First-principles data

cristobalite-like GeSe2 [#122], O at the Se position (O_Se), under the most favorable growth conditions for the defect by r2SCAN+rVV10 with HSE06 band edges => formation energy with Fermi level in mid gap 0.71 eV
Ga7Se10 [R32], F on Se's site, site 9d at 0.59 0 0, in the growth that favours it most by r2SCAN+rVV10 with HSE06 band edges (remark: further charges may be stable) => formation energy with Fermi level in mid gap 1.47 eV
3R-WSe2, Se vacancy (V_Se), Wyckoff 3a (0, 0, 0.25), at the chemical potential limit that most favors the defect by r2SCAN+rVV10 with HSE06 band edges => formation energy with Fermi level in mid gap 2.13 eV
CaAcAgTe3 [#11], Ca-on-Ac antisite (Ca_Ac), under the most favorable growth conditions for the defect by r2SCAN+rVV10 with HSE06 band edges => formation energy with Fermi level in mid gap 0.36 eV